DFT results

Within hybrid DFT (HSE06), Rb4CdP2 (space group R-3m) is found to have a theoretical energy band gap of 1.33 eV. Within PBEsol, Reuss's bound at 300 K, Ti4C3N (space group Pm-3m) is found to have a bulk modulus in the Reuss approximation at room temperature calculated with the PBEsol functional of 267.5 GPa. barium cadmium niobate (Ba<sub>3</sub>CdNb<sub>2</sub>O<sub>9</sub>) (space group P-3m1) was studied in r2SCAN, of the electrons alone, at long wavelengths, where its optical refractive index equals 2.149 and its birefringence equals 0.033. Lu2 Sn1 Te4 (space group Fd-3m) was studied in r2SCAN+rVV10, where its lowest zone-centre optical mode frequency equals 35 cm⁻¹ and its highest phonon frequency equals 160 cm⁻¹.